Computed values

[PET-OMat-S (machine-learned potential)] Fe3Ga2Ni3 (space group Fmmm, #69) (remark: doubtful: it relaxed to a cell whose proportions differ from the given one's by over 8%): bulk modulus = 141 GPa
[optPBE-vdW] LuH2Cl (space group R-3m): bulk modulus = 41 GPa
[HSE06 hybrid DFT] InO2V (space group R-3m, #166): bulk modulus = 149 GPa
[GFN1-xTB (tight binding)] Mo4S2Se5Te (space group P3m1, #156) (remark: doubtful: it relaxed to a cell whose proportions differ from the given one's by over 8%): bulk modulus = 45 GPa
[MACE-MPA-0 (machine-learned potential)] Bi12O20Sn (space group I23, #197): bulk modulus = 44 GPa
[BLYP] RuIr7 (space group Fm-3m): bulk modulus = 291 GPa
[DFT (PBEsol)] cubic SrF2 (space group Fm-3m): bulk modulus = 74 GPa [observed: bulk modulus 74.5 GPa (fluorite, low-temperature limit)]
[DFT (PBEsol)] AuCs2I (space group Fm-3m, #225): bulk modulus = 13 GPa
[DFT (PBEsol)] C3HfY2 (space group I4/mmm, #139): bulk modulus = 157 GPa
[DFT (PBEsol)] AuCuSn (space group I4/mmm, #139): bulk modulus = 109 GPa
[BEEF-vdW] Ba2H4Pt (space group I4/mmm, #139): bulk modulus = 31 GPa
[PET-OMat-S (machine-learned potential)] GaMgZn (space group P6_3/mmc, #194): bulk modulus = 49 GPa
[DFT-LDA] Al2RuZr (space group F-43m, #216): bulk modulus = 167 GPa
[SevenNet-l3i5 (machine-learned potential)] Bi2CdCs2Sr (space group P-4m2, #115): bulk modulus = 9 GPa
[PET-OMAD-S+D3(BJ) (machine-learned potential)] ZnCd3Te4 (space group R3m): bulk modulus = 47 GPa
[DFT (PBEsol)] BGa3P4 (space group Amm2, #38): bulk modulus = 96 GPa
[SevenNet-l3i5 (machine-learned potential)] HgMg2Se6Zn3 (space group P3m1, #156): bulk modulus = 48 GPa
[rVV10] GeSSe (space group P2_1/m, #11): bulk modulus = 38 GPa
[DFT (PBEsol)] AgAuRuV (space group Pmmm, #47): bulk modulus = 200 GPa
[DFT (PBEsol)] GaMg2Ru (space group P6_3/mmc, #194): bulk modulus = 92 GPa
[MACE-MPA-0 (machine-learned potential)] YZr2Ni (space group P4mm): bulk modulus = 80 GPa
[PET-MAD-S 1.6 (machine-learned potential)] GeP8Si5 (space group Cc, #9): bulk modulus = 63 GPa
[DFT (PBEsol)] BiCaZn (space group I4/mmm, #139): bulk modulus = 44 GPa
[r2SCAN meta-GGA] Be2Zn3CdTe6 (space group P1): bulk modulus = 51 GPa
[SG4] Br4CsRb (space group C2/m, #12): bulk modulus = 9 GPa
[PET-OMAD-S (machine-learned potential)] AlMo2Ru4Si5 (space group I4/mmm, #139): bulk modulus = 231 GPa
[DFT (PBEsol)] LaRh2Zn3 (space group P6/mmm, #191): bulk modulus = 123 GPa
[r2SCAN meta-GGA] MgBePb2As4 (space group I-4): bulk modulus = 54 GPa
[PET-OMAD-S (machine-learned potential)] AlSSbZn (space group R3m, #160): bulk modulus = 55 GPa
[Stillinger-Weber (force field)] CdHgSe3Zn (space group P3m1, #156): bulk modulus = 57 GPa
[PET-OMAD-S (machine-learned potential)] GeHfMg2Se6 (space group R3, #146): bulk modulus = 61 GPa
[PET-MAD-S 1.6+D3(BJ) (machine-learned potential)] NaIrS2 (space group R-3m): bulk modulus = 75 GPa